DFT results

F6Li2Sn (101) surface (P42/mnm), F termination above Li, from the bulk band edges; hybrid DFT (HSE06); ionization energy: 10.81 eV
Cu2H3KO10Se2 (11-2) surface (C2/m), half a layer of O termination above O (out of HO2), KSe (out of KCuHSe2O2), O (out of HO2), half a layer of O and Cu, from the bulk band edges; DFT (r2SCAN); electron affinity: 5.49 eV
Al2PSb (001) surface (I-42d), half a layer of Al termination above SbP; r2SCAN+rVV10; empty surface states below conduction bottom: 0.30 eV; tensile surface stress averaged over directions: 0.1 N/m
Cu2In2S5Zn (Cm), Zn vacancy, in the growth that favours it most; r2SCAN with HSE06 band edges (remark: further charges may be stable); formation energy with Fermi level in mid gap: 0.47 eV
Bi3PS3 (10-1) surface (P21/m), S termination above S and Bi; r2SCAN+rVV10; outer atoms move out from slab middle (S): -0.03 Å
BiKP2S7 (010) surface (P21/c), S termination above KS, from the bulk band edges; hybrid DFT (HSE06); ionization energy: 6.25 eV
AgMnO8P2 (001) surface (C2/m), half a layer of Ag termination above O, from the bulk band edges; DFT (r2SCAN); electron affinity: 6.06 eV
MgGeAs2 (I-42d), Cr on Mg's site; r2SCAN with HSE06 band edges; zero phonon line (hole capture at charge -1): 1.16 eV; relaxation energy (hole capture at charge -1): 0.09 eV; emission peak if radiative (hole capture at charge -1): 1.06 eV; emission width at 300 K (hole capture at charge -1): 0.16 eV